Calculated properties

melt-quenched amorphous InGaZnO₄ (quench rate 3 K/ps), O atom (bonded to 1 In, 1 Ga and 2 Zn; 2.67 Å from the defect) at interstitial H (charge -1; as H on metal; nearest metals In at 1.8 Å, Zn at 1.9 Å, Zn at 2.1 Å, Zn at 2.3 Å and In at 3.2 Å) by r2SCAN (remark: such values missed their lab check; a learned potential made the glass; usually not the lowest form at this charge; includes a lasting rearrangement of the glass) -> ¹⁷O NMR quadrupolar coupling parameter C_Q 1.80 MHz, quadrupole asymmetry parameter η 0.73